First-principles data

crystal	case	theory	remark	closest F···Ti contact, F of the molecule to Ti of the surface [Å]	height of the precursor's Mo relative to the undisturbed layer's topmost non-H atom [Å]	Bader charge of the adsorbate [e]
bare TiN(100)	MoF6 adsorbed on a full inhibitor layer of bis(dimethylamino)dimethylsilane (bound by SiMe2(NMe2)2 → SiC4H12N* + C2H6N*; 1.1 per nm²), 1.78 nm² cell	r2SCAN+rVV10	its electronic state is in doubt	2.00	-0.5	-1.78